r2SCAN+rVV10 run on V2O3H(OH)2 (C2/m) finished: largest atomic moment = 1.13 μB, magnetisation = 0.42 T, size of the spin polarisation at Fermi level = 100 %, lead of parallel spins over the best other order = 6 meV per magnetic atom
r2SCAN+rVV10 run on triclinic Na3B2Cl9 (P-1, triclinic) finished: formation energy = -1.56 eV per atom
r2SCAN+rVV10 run on orthorhombic Y2S3 (Fddd, orthorhombic) finished: density = 3.54 g/cm³, cohesive energy = 5.98 eV/atom; vs experiment: Y2S3 (P21/m): cohesive energy 5.91 eV per atom (heats of formation); Y2S3 (monoclinic, P21/m): density 3.87 g/cm³ (theoretical density)
r2SCAN+U run on CuCoO2 delafossite finished: density = 6.54 g/cm³, energy above competing phases = -10 meV/atom
r²SCAN run on antiperovskite Gd3AlC finished: shear modulus = 58 GPa, Young's modulus = 139 GPa
r²SCAN run on α-Sr2GeN2 finished: density = 4.91 g/cm³, energy above competing phases = -12 meV/atom, cohesive energy = 4.23 eV/atom
HSE run on rhombohedral Rb3LaBr6 (R-3c, rhombohedral) finished: theoretical band gap = 5.60 eV
HSE run on orthorhombic MoB2O6 (Pmn21, orthorhombic) finished: theoretical band gap = 4.06 eV
GGA-PBE run on TlNiCl3 (P63/mmc) finished: density = 4.91 g/cm³, energy above competing phases = 4 meV/atom, cohesive energy = 3.03 eV/atom
GGA-PBE run on rhombohedral K3Au3P2 (R-3m, rhombohedral) finished: volume = 28.1 Å³ per atom
PBE+U run on tetragonal NiReF6 (I4/m, tetragonal) finished: density = 4.91 g/cm³
G0W0@r2SCAN run on triclinic RuSi4P4 (P1, triclinic) finished: theoretical excess of the least direct gap over the band gap by G0W0, before the exciton = 0.42 eV
r²SCAN run on hexagonal CoMnS2 (P63mc, hexagonal) finished: volume = 19.6 Å³ per atom
r²SCAN run on hexagonal U3Co9Ge2B4 (P6/mmm, hexagonal) finished: magnetic moment = 0.36 μB per atom
r2SCAN+U run on triclinic Li7CuFe2O10 (P-1, triclinic) finished: density = 3.85 g/cm³, energy above competing phases = 13 meV/atom
r2SCAN+rVV10 run on cubic PdSnTe (P213, cubic) finished: volume = 23.3 Å³ per atom
r2SCAN+rVV10 run on tetragonal CsInTe2 (I4/mcm, tetragonal) finished: density = 5.38 g/cm³, energy above competing phases = -73 meV/atom, cohesive energy = 3.03 eV/atom
r²SCAN run on tetragonal Mn4Co2Ga2B (I4/mmm, tetragonal) finished: largest atomic moment = 2.99 μB, magnetisation = 1.55 T, size of the spin polarisation at Fermi level = 0.0 %, lead of parallel spins over the best other order = 102.6 meV per magnetic atom
HSE run on trigonal LiBF4 (P3121, trigonal) finished: theoretical least direct gap = 10.89 eV
HSE run on LaY2GaO6 (P21) finished: theoretical band gap = 5.14 eV
r²SCAN run on hexagonal ZrIrP (P-62m, hexagonal) finished: density = 11.25 g/cm³, energy above competing phases = 72 meV/atom, cohesive energy = 6.59 eV/atom, states at Fermi level = 0.79 per eV per atom
GGA-PBE run on α-B6O finished: density = 2.60 g/cm³, energy above competing phases = -58 meV/atom, cohesive energy = 6.50 eV/atom; vs experiment: density 2.65 g/cm³ (B4C type, powder, calculated from cell for B12O2, X-ray density)
HSE run on monoclinic LaSBr (P21/c, monoclinic) finished: theoretical least direct gap = 3.75 eV
r2SCAN+rVV10 run on orthorhombic RbNi3Te3 (Fmmm, orthorhombic) finished: volume = 25.8 Å³ per atom